## rhombohedral BaSrHf2O6 (R3, #146), P = 10 GPa
CHGNet 0.3.0 (machine-learned potential) results
volume: 14 Å3/atom